Simulation summary

formula	symmetry	system	measured	method	remark	surface energy γ [J/m2]
tetragonal CsO<sub>2</sub>(001) surface	I4/mmm, No. 139	10.7 Å thin film	-	MACE-MPA-0 (machine-learned potential)	-	0.16
ordered Hf<sub>0.5</sub>Zr<sub>0.5</sub>Si(010) surface	Pmc2<sub>1</sub>, No. 26	5.3 Å thin film	-	SevenNet-0 (machine-learned potential)	-	2.07
In<sub>3</sub>AlP<sub>2</sub>As<sub>2</sub>(010) surface	Cm, No. 8	6.2 Å thin film	-	PBEsol	-	0.71
Ga3AlAs4	P3m1	(11-20) surface, 4.0 Å film	-	LDA	doubtful: it includes the strain energy of another functional's geometry	0.68
C54 TiGe<sub>2</sub>(010) surface	-	6.4 Å thin film	-	PBEsol	-	1.50
MnNiAl<sub>2</sub>(110) surface	P4/mmm, No. 123	7.8 Å thin film	-	PBE	doubtful: it includes the strain energy of another functional's geometry	1.71
Ca4SiGe	P4/mmm	(101) surface, 12.3 Å film	-	SevenNet-0+D3(BJ) (machine-learned potential)	-	0.60
Sn<sub>2</sub>CGe(11-20) surface	R3m, No. 160	7.7 Å thin film	-	PBE+D3(BJ)	doubtful: it includes the strain energy of another functional's geometry	0.73
beta-TaNO(001) surface	-	7.7 Å thin film	-	PBE	-	1.53
PdAuSn<sub>8</sub>(010) surface	C222, No. 21	5.8 Å thin film	-	PBEsol	-	0.39
InCu<sub>3</sub>O<sub>2</sub>(100) surface	P2, No. 3	4.6 Å thin film	-	PBE+U	doubtful: it includes the strain energy of another functional's geometry	0.50
Co<sub>6</sub>Cu(11-20) surface	R-3m, No. 166	4.9 Å thin film	-	SevenNet-l3i5 (machine-learned potential)	-	2.51
LuF<sub>3</sub>(10-10) surface	P-3m1, No. 164	6.7 Å thin film	-	PBE	-	0.27
α-NaCoO<sub>2</sub>(11-20) surface	-	8.8 Å thin film	-	MACE-MPA-0 (machine-learned potential)	-	0.97
B1 SiC(001) surface	-	16.2 Å thin film	SiC (hexagonal, P63mc): mean surface energy = 3 J/m²	PET-OMat-S (machine-learned potential)	-	1.20
L11 PtCu(11-20) surface	R-3m, No. 166	6.8 Å thin film	-	MEAM (force field)	-	1.94
In6Sn	C2/m	(110) surface, 9.7 Å film	-	r2SCAN	doubtful: it includes the strain energy of another functional's geometry	0.33
ordered Ta<sub>0.5</sub>Nb<sub>0.5</sub>N(11-20) surface	P-6m2, No. 187	4.4 Å thin film	-	PET-MAD-S 1.6 (machine-learned potential)	-	2.64
Li<sub>5</sub>TlIn(11-20) surface	R3m, No. 160	11.4 Å thin film	-	LDA	-	0.77
ordered Sc<sub>0.5</sub>In<sub>0.5</sub>N(110) surface	P4/mmm, No. 123	4.6 Å thin film	-	r2SCAN	doubtful: it includes the strain energy of another functional's geometry	1.06
Cu<sub>2</sub>AlGaO<sub>4</sub>(11-20) surface	P-3m1, No. 164	5.9 Å thin film	-	PBE	-	0.94
AlBN<sub>2</sub>(11-20) surface	R3m, No. 160	7.1 Å thin film	-	rSCAN	doubtful: it includes the strain energy of another functional's geometry	1.46
LiNbO3-type LiTaO<sub>3</sub>(11-20) surface	-	5.1 Å thin film	-	PBE	doubtful: it includes the strain energy of another functional's geometry	0.92
neighborite (NaMgF<sub>3</sub>)	-	(001) surface plane, 5.4 Å thin film	-	LDA	doubtful: it includes the strain energy of another functional's geometry	0.90